At the G0W0@ωB97X-D3(BJ)//ωB97X-D3(BJ) level, gaseous HfF(NMe2)3 (name: tris(dimethylamido)fluorohafnium) (remark: not checked against measurements) shows a binding energy of occupied level 1 (counted from the highest, with levels of like energy grouped) of 8.4 eV, a binding energy of occupied level 2 (counted from the highest, with levels of like energy grouped) of 11.2 eV, a binding energy of occupied level 3 (counted from the highest, with levels of like energy grouped) of 13.1 eV, a binding energy of occupied level 4 (counted from the highest, with levels of like energy grouped) of 13.1 eV, a binding energy of occupied level 5 (counted from the highest, with levels of like energy grouped) of 13.6 eV and a binding energy of occupied level 6 (counted from the highest, with levels of like energy grouped) of 13.8 eV.

According to optB88-vdW//rev-vdW-DF2, bond cleavage in (CH₃)₂NNH₂* to yield CH₃N(CH₂)NH₂* and H* on Rh(111) with an acetylacetonate adlayer of 1.9 ligands nm⁻² (1.57 nm² cell, acac: acetylacetonate) (remark: the same calculation in rev-vdW-DF2 missed its lab check on clean surfaces' barriers; the barrier may be too high, as the path starts above the reactants' lowest state; the clean surface's cell may differ in width) has an energy of the transition state less that on the clean surface, both relative to the gas of -0.04 eV.